Simulation summary

Mn3Ge (I4/mmm), +1% biaxial strain in the (100) plane, other dimensions held; LDA (remark: not the ground state); magnetic moment per atom: 1.1 Bohr magnetons per atom; vs lab value: unstrained Mn3Ge (D0_22, I4/mmm): saturation moment per atom = 0.23 μB (298 K, composition Mn3.4Ge)
stannite-type CuMn2InSe4 (I-42m); B3LYP; magnetic moment per atom: 0.0 Bohr magnetons per atom
tetragonal zinc iron selenide ZnFeSe2 (P-4m2, #115); LDA (remark: not the ground state); magnetic moment per atom: 1.0 Bohr magnetons per atom
Fe2Co3Sn (P-3m1), on the lattice of Fe2Co3Ge; PBEsol+SOC; magnetic moment per atom: 1.6 Bohr magnetons per atom
trigonal FeMn2C6As6 (P-31m, #162); HSE06; magnetic moment per atom: 0.7 Bohr magnetons per atom
ZrTaCoSi2 (F222); r2SCAN; magnetic moment per atom: 0.4 Bohr magnetons per atom
hexagonal V3Ti2CN4 (P-6m2, #187); LDA; magnetic moment per atom: 0.0 Bohr magnetons per atom
Gd3C (Immm); HSE06; magnetic moment per atom: 5.9 Bohr magnetons per atom
ErPt5 (P6/mmm); PBEsol; magnetic moment per atom: 0.4 Bohr magnetons per atom
L12 PtFe3; r²SCAN+SOC; magnetic moment per atom: 2.3 Bohr magnetons per atom; vs lab value: saturation moment per atom = 2.2 μB (Cu3Au (L1_2) type, ordered, extrapolated to 0 K, magnetization)
Cs2Mn4Se3S (Amm2); PBEsol (remark: not the ground state); magnetic moment per atom: 0.6 Bohr magnetons per atom
B2 CoSc; r²SCAN-L; magnetic moment per atom: 0.1 Bohr magnetons per atom